| formula | space group | case | method | largest lasting magnetic moment of any d shell in the paramagnetic regime [μB] | maximum instantaneous local moment of a d shell [μB] | quasiparticle mass renormalization |
|---|---|---|---|---|---|---|
| C2NiSc | No. 129 | - | PBEsol+DMFT | 0.057 | 1.037 | 1.174 |
| FeRu2Ti3 | No. 123 | external pressure of 12 GPa | PBEsol+DMFT | 0.167 | 1.657 | 1.194 |
| PtSe3TeV | No. 12 | - | PBEsol+DMFT | 1.485 | 2.226 | 2.849 |
| ZrRhAl5 | P4/mmm | -2.4% biaxial strain in the (100) plane | PBEsol+DMFT | 0.014 | 1.062 | 1.007 |